Calculated properties

In the lab, SnSe (Pnma) shows a Young's modulus of 26.4 GPa (ultrasonic pulse echo). In the lab, SnSe (α, Pnma) shows a shear modulus of 16 GPa. r2SCAN+rVV10 predicts that rock-salt SnSe (space group Fm-3m) has a modulus of elasticity in shear of 33 GPa and an E of 83 GPa. In experiments on TiSi2 (C54, Fddd), the density is 4.04 g/cm³. DFT (r2SCAN) predicts that hexagonal C40 TiSi2 has a density ρ of 4.12 g/cm^3, a ΔE vs. competing phases of 38 meV atom⁻¹, a cohesive energy per atom of 5.18 eV per atom and a total DOS at the Fermi energy of 0.39 per eV per atom. DFT (r2SCAN) gives SrSeO3 (space group Pnma) a density ρ of 4.28 g/cm^3 and a cohesive energy per atom of 4.57 eV per atom. hybrid DFT (HSE06) gives K3Be2F7 (space group P21/c) a theoretical bandgap of 9.03 eV. r2SCAN, from the optical spectrum gives BaCdIn3 (space group I-4m2) a ħω_p (Drude) of 4.24 eV. hybrid DFT (HSE06) gives Pb2(BO3)F (space group Cm) a static dielectric constant ε_0 of 20.1. r2SCAN+rVV10 predicts that In4Te4SeS (space group P3m1) (remark: or more) has a hole effective mass in the heaviest direction of 50 mₑ. DFT (r2SCAN) gives TiCuSiAs (space group P4/nmm) an intrinsic resistivity at 300 K of 23.7 μΩ·cm. Boltzmann equation in PET-MAD, on a structure that the potential relaxed and DFT didn't predicts that Ca2BeAs2 (space group Ibam) (temperature: 300) has a κ_C/(κ_P + κ_C) at 300 K (phonon BTE, ML potential) of 4 %, a fraction of the scattering of heat-carrying phonons arising from four-phonon (4ph) processes at 300 K in a Boltzmann transport calculation with a machine learning interatomic potential (MLIP) of 10 % and a cutoff MFP giving half of the total lattice thermal conductivity at 300 K by the BTE with a machine-learned force field of 18.0 nm. DFT (PBEsol) predicts that ZrCrB4 (space group Cmmm) has a density ρ of 5.84 g/cm^3 and a total DOS at the Fermi energy of 0.30 per eV per atom. Boltzmann equation in r2SCAN predicts that Li9Sr2Cu2N5 (space group Cmmm) (temperature: 300) has a mean κ_lat at T = 300 K obtained by solving the phonon Boltzmann equation with r2SCAN force constants of 6.55 W/(m K), a r2SCAN average phonon linewidth-to-frequency ratio at 300 K of 2.8 % and a coherence fraction κ_C/(κ_P + κ_C) at 300 K from r2SCAN BTE calculations of 7 %. DFT (r2SCAN) gives Na3InCl4 (space group R3m) a theoretical bandgap of 2.13 eV. DFT (r2SCAN) gives TaRu (space group P4/mmm) a theoretical bandgap of 0.00 eV. G0W0@HSE06 gives KZnVO4 (space group Cc) (start: HSE06) a minimum direct energy gap E_g from HSE06-based G₀W₀ of 6.48 eV and a smallest vertical gap relative to the band gap E_g, both from HSE06-based G₀W₀ of 0.06 eV. r2SCAN+D4 predicts that IrAsTe (space group P213) has a ⁷⁵As NQR frequency of 70.3 MHz. the Bethe-Salpeter equation (on r2SCAN's bands) gives Sn2OF2 (space group C2/m) a BSE binding energy of the lowest singlet exciton of 0.351 eV, an energy of the first bright exciton relative to the lowest singlet exciton of 0.000 meV, a total oscillator strength f_tot of the first bright exciton of 2.24 per nm³, an oscillator strength of the first bright exciton along its strongest polarization direction of 6.7 per nm³ and an exciton singlet–triplet splitting of 425.7 meV. DFT (r2SCAN) gives NaOsO3 (space group Pm-3m) a density ρ of 7.65 g/cm^3 and a cohesive energy per atom of 4.94 eV per atom. phonons at Γ and the response to a field (r2SCAN) gives Cu2ZnSiS4 (space group Pmn21) (temperature: 300, bands: hse06, carriers: holes, doping: 19) a static dielectric constant used in AMSET of 8.8 and an effective polar-optical-phonon (POP) energy of 37 meV. Experiment gives GaSeBr (phase not stated) a density of 3.96 g/cm³. HSE06+D3 predicts that GaSeBr (space group Pca21) has a theoretical minimum direct band gap of 3.54 eV, a density ρ of 4.71 g/cm^3 and a ΔE vs. competing phases of 9 meV atom⁻¹. DFT (r2SCAN) gives Ca4GeO6 (space group R-3c) a magnetization M of 0.00 μB per atom. DFT (r2SCAN) predicts that cristobalite-type BPO4 (space group I-4) has a fraction of the full-spectrum IR intensity in the strongest line between 770 and 1250 cm⁻¹ of 30 %, an IR intensity of the strongest mode between 770 and 1250 cm⁻¹ of 1793 km/mol per formula unit and a total IR intensity per unit volume between 770 and 1250 cm⁻¹ of 77.86 km/mol per Å³. hybrid DFT (HSE06) predicts that CaHg2B6O12 (space group C2) has a volume per atom of 12.4 Å³ per atom. DFT (r2SCAN) predicts that SrZn5 (space group Pnma) has a density ρ of 6.13 g/cm^3, a ΔE vs. competing phases of -26 meV atom⁻¹, a cohesive energy per atom of 1.79 eV per atom and a total DOS at the Fermi energy of 0.39 per eV per atom. DFT (r2SCAN) gives K3RhGe (space group P21/m) a magnetization M of 0.00 μB per atom.